Task: estimate the PW6B95-D3(BJ)//ωB97X-D3(BJ) result for the gas-phase oxidative addition Ir(MeCp) + Cl2 → Ir(MeCp)Cl2 (remark: the same calculation in ωB97M-V missed its lab check on transition metals' reaction enthalpies; strong spin-orbit coupling is left out).
Answer: reaction enthalpy at 298 K -588.2 kJ/mol

Task: estimate the r²SCAN result for a Zn atom (bonded to 3 O; to 4 O without the defect; 2.38 Å from the defect) at interstitial H (charge -1; as a hydroxyl; nearest metals Zn at 2.2 Å, Zn at 2.4 Å, Ga at 2.4 Å, Zn at 2.7 Å and Zn at 2.8 Å) in amorphous oxide with a metal composition of In:Ga:Zn = 1:3:6 (remark: not checked against measurements; a learned potential made the glass; metals trap two of the electrons, and in HSE06 such forms are almost never as stable as charge +1; includes a lasting rearrangement of the glass; without the cell's charged background, about 0.2 eV higher per unit of positive charge; with the core hole its sign may differ).
Answer: initial-state Zn 1s binding-energy shift (relative to its element's mean in the defect-free film) 0.60 eV and initial-state Zn 1s binding-energy shift (relative to the same atom without the defect) 0.86 eV

Task: estimate the RPBE//r2SCAN+rVV10 result for the (101̄0) surface of AlN, capped with one OH per top-layer Al and one H per top-layer N, after uptake of 6.5 HCl per nm² (0.93 nm² cell) (remark: a rebuilt layer, which a real surface needn't reach; the starting surface has a lower form).
Answer: shift of the vacuum level from the unmodified surface (against the potential deep in the slab) -0.80 eV

Task: estimate the rev-vdW-DF2 result for an ordered monolayer of the amine C10H6F17N (R-NH2 → RNH2*, R = 1H,1H,2H,2H-perfluorodecyl) on bare Cu(110) surface (2.79 molecules per nm², 1 per cell) (remark: this kind of calculation missed its lab check; such changes were mostly too negative; a thicker slab binds a little more weakly).
Answer: change in work function on coating -1.02 eV